| crystal | space group | system | theory | remark | result |
|---|---|---|---|---|---|
| zirconium monosilicide (ZrSi) | No. 63 | ideal stoichiometry | PBEsol + transition-state theory with r2SCAN vibrations | the same calculation in r2SCAN missed its lab check on diffusion in compounds; a lower path may exist | activation energy for net-transport (non-tracer) diffusion of Si along the c axis at 300 °C 3.16 eV; log10 of the mass-transport (non-tracer) diffusion coefficient of Si along the c axis in cm²/s at 100 °C -44.5; log10 of the mass-transport (non-tracer) diffusion coefficient of Si along the c axis in cm²/s at 300 °C -29.6; log10 of the mass-transport (non-tracer) diffusion coefficient of Si along the c axis in cm²/s at 400 °C -25.5 |
| MoSi2(112) surface reaction SiF4* → SiF3* + F* (tetragonal structure, Si-terminated slab, 14.5 at./nm² of preadsorbed F) | - | surface cell area 1.24 nm² | harmonic transition-state theory on RPBE//rev-vdW-DF2 | the layer has a lower arrangement that the search missed; the surface itself rearranges; counts from the reactant's rearranged layer; the top may be too high, as its layer is in a higher form than the reactant's; may include a further rebuilding of the surface; only an estimate, as no saddle converged | base-10 logarithm of the reaction probability per incident gas molecule at 300 °C, if not blocked by the layer -42.3 |
| amorphous SiO2 with 4.1 OH groups/nm² | - | C atom (in a molecule with no bond to the surface; bonded to O and Co; one of 6 alike) of intact adsorbed dicobalt hexacarbonyl tert-butylacetylene, adsorbate coverage of 0.69 per nm² | PBEsol ΔSCF on r2SCAN+rVV10 geometries | its lab check passed, but had no case like this; one small patch, and a learned potential made the glass; the surface is metastable, as it has a lower form; less sure, as electrons probably drifted into a level that the hole pulls down | BE(C 1s) relative to E_vac of the surface prior to adsorption (single-line experimental calibration) 292.65 eV |
| amorphous InGaZnO4 of low density (5.24 g/cm³) | - | Ga atom (bonded to 4 O; 3.35 Å from the defect) at an O vacancy holding two H (charge 0; as two H on metals; the missing O was bonded to 2 In and 2 Zn; nearest metals Zn at 2.1 Å, In at 2.2 Å, Zn at 2.6 Å, In at 3.2 Å and Ga at 3.4 Å) | r2SCAN | such values missed their lab check; a learned potential made the glass; includes a lasting rearrangement of the glass | ⁷¹Ga quadrupole coupling constant (C_Q) -14.9 MHz; asymmetry parameter of the nuclear quadrupole interaction 0.37 |